At the r2SCAN+rVV10 level, a 5-atom Co cluster adsorbed on Si(111) whose top Si atoms each carry one CH₃ (lowest heaped or upright form) (remark: may include a change of the surface itself; an atom lies within the surface) shows a min. d(Co–Co), intracluster of 2.29 Å, a distance to the nearest surface H atom of 1.81 Å, a Bader charge transfer from the cluster to the support (positive when the cluster loses electrons) of -0.66 e, a net spin magnetisation of the cluster by Hirshfeld partitioning of 6.1 μB and a cluster–support adhesion energy, E_adh (gas-phase cluster fixed in the adsorbed geometry as reference, positive for binding) of 5.80 eV.
According to r2SCAN+rVV10, a 3-atom Co cluster on Ag(111) (lowest flat-lying form) has a min. d(Co–Co), intracluster of 2.36 Å, a distance to the nearest surface Ag atom of 2.58 Å, a Bader charge transfer from the cluster to the support (positive when the cluster loses electrons) of 0.41 e, a net spin magnetisation of the cluster by Hirshfeld partitioning of 6.3 μB and a cluster–support adhesion energy, E_adh (gas-phase cluster fixed in the adsorbed geometry as reference, positive for binding) of 4.85 eV.
According to r2SCAN+rVV10, a cluster of 2 Co atoms on TiN(111) where the next N layer is replaced in full by F (lowest heaped or upright form) (remark: an idealized termination) has a min. d(Co–Co), intracluster of 2.14 Å, a distance to the nearest surface F atom of 2.18 Å, a Bader charge transfer from the cluster to the support (positive when the cluster loses electrons) of 0.52 e, a net spin magnetisation of the cluster by Hirshfeld partitioning of 4.5 μB and a cluster–support adhesion energy, E_adh (gas-phase cluster fixed in the adsorbed geometry as reference, positive for binding) of 0.76 eV.